{"compound": "RaHfS3", "space_group": "P63/mmc", "method": "r2SCAN meta-GGA", "theoretical Kane energy of the transition across the least direct gap [eV]": 0.00}
{"compound": "vacancy-ordered double perovskite Rb2TeI6", "space_group": "No. 128", "method": "r²SCAN+rVV10", "theoretical Kane energy of the transition across the least direct gap [eV]": 1.30}
{"compound": "ilmenite AgSbO3", "space_group": "R-3", "method": "r²SCAN+rVV10", "theoretical Kane energy of the transition across the least direct gap [eV]": 0.21}
{"compound": "NaNbBr2Cl6", "space_group": "No. 2", "system": "gap: HSE06, wavelength: 633, thickness: 500", "method": "r2SCAN meta-GGA", "theoretical Kane energy of the transition across the least direct gap [eV]": 0.04}
{"compound": "Hg3ZrTe2Br6", "space_group": "C2/c", "method": "r²SCAN+rVV10", "theoretical Kane energy of the transition across the least direct gap [eV]": 0.15}
{"compound": "NbOBr2", "space_group": "No. 3", "system": "gap: HSE06, wavelength: 589, thickness: 500", "method": "r2SCAN meta-GGA", "theoretical Kane energy of the transition across the least direct gap [eV]": 0.00}
{"compound": "Na2Ge2Se5", "space_group": "No. 63", "method": "r²SCAN+rVV10", "theoretical Kane energy of the transition across the least direct gap [eV]": 0.43}
{"compound": "SbPTe3", "space_group": "No. 160", "method": "r²SCAN+rVV10", "theoretical Kane energy of the transition across the least direct gap [eV]": 2.60}
{"compound": "Li2TiS3", "space_group": "C2/c", "method": "r²SCAN+rVV10", "theoretical Kane energy of the transition across the least direct gap [eV]": 0.00, "theoretical height of the onset of absorption above the band gap [eV]": 0.35}
{"compound": "InSn2Cl5", "space_group": "No. 14", "method": "r²SCAN+rVV10", "theoretical Kane energy of the transition across the least direct gap [eV]": 0.00}
{"compound": "rutile SnO2", "space_group": "No. 136", "method": "r²SCAN+rVV10", "theoretical Kane energy of the transition across the least direct gap [eV]": 0.00, "theoretical height of the onset of absorption above the band gap [eV]": 0.80}
{"compound": "Ag3B6O10I", "space_group": "R3m", "system": "gap: HSE06, wavelength: 532, thickness: 500", "method": "r2SCAN meta-GGA", "theoretical Kane energy of the transition across the least direct gap [eV]": 1.14}
{"compound": "LaAgSe2", "space_group": "P21/c", "system": "gap: HSE06, wavelength: 589, thickness: 500", "method": "r2SCAN meta-GGA", "theoretical Kane energy of the transition across the least direct gap [eV]": 1.83}
{"compound": "K2Te3", "space_group": "No. 15", "system": "gap: HSE06, wavelength: 589, thickness: 500", "method": "r2SCAN meta-GGA", "theoretical Kane energy of the transition across the least direct gap [eV]": 0.00}
{"compound": "BaCuScSe3", "space_group": "No. 63", "method": "r2SCAN meta-GGA", "theoretical Kane energy of the transition across the least direct gap [eV]": 0.02}
{"compound": "RbAuSe", "space_group": "No. 51", "method": "r²SCAN+rVV10", "theoretical Kane energy of the transition across the least direct gap [eV]": 0.03, "theoretical height of the onset of absorption above the band gap [eV]": 0.28}